Calculated properties

## CuHg2InSe4 (space group I-42m, #121)
BLYP+D3(BJ) results
remark: without LO-TO splitting
highest zone-center phonon frequency: 206 cm⁻¹

## MgCdZnO3 (space group Imm2, #44)
r2SCAN results
remark: without LO-TO splitting
highest zone-center phonon frequency: 567 cm⁻¹

## LaCuZn2 (space group R3m, #160)
MACE-MPA-0 (machine-learned potential) results
remark: without LO-TO splitting
highest zone-center phonon frequency: 182 cm⁻¹

## L12 Ni3Fe
EAM (force field) results
remark: without LO-TO splitting
highest zone-center phonon frequency: 311 cm⁻¹

## titanium(II) sulfide (space group P-6m2, #187), under +2.25% shear between [1-100] and [0001]
LDA results
remark: without LO-TO splitting
highest zone-center phonon frequency: 405 cm⁻¹

## Al5AsSb4 (space group R3m)
PET-MAD-S 1.6 (machine-learned potential) results
remark: without LO-TO splitting
highest zone-center phonon frequency: 354 cm⁻¹

## chalcopyrite CdGeP2 (space group I-42d), -3% biaxial strain in the (110) plane
r2SCAN results
remark: without LO-TO splitting
highest zone-center phonon frequency: 405 cm⁻¹

## NiCu2Sn4 (space group C2/m)
PBEsol results
remark: without LO-TO splitting
highest zone-center phonon frequency: 233 cm⁻¹